crystal & case & theory & remark & quadrupole coupling C_Q of ¹⁷O [MHz] & field-gradient asymmetry η \\
\hline
amorphous InGaZnO4 of low density (4.75 g/cm³) & O atom (bonded to 3 In; 3.41 Å from the defect) at an O vacancy (charge +2; the missing O was bonded to 1 In, 1 Ga and 1 Zn; nearest metals Ga at 2.1 Å, In at 2.5 Å, Zn at 2.5 Å, In at 3.3 Å and Ga at 3.4 Å) & r2SCAN & such values missed their lab check; a learned potential made the glass & -4.41 & 0.86 \\